DFT results

formula, space group, method, density [g/cm³], energy above competing phases [meV/atom], cohesive energy [eV/atom], states at Fermi level [per eV per atom]
InNiGd, P-62m, r2SCAN, 8.98, -4, 4.20, 0.61